DFT results

Within ensemble Monte Carlo (on r2SCAN's valleys corrected by HSE06), diamond cubic elemental silicon (bands: hse06, direction: fastest, kelvin: 300, field: 100, length: 50) is found to have an electron drift mobility in the field direction from Monte Carlo simulation of 1600 cm²/Vs.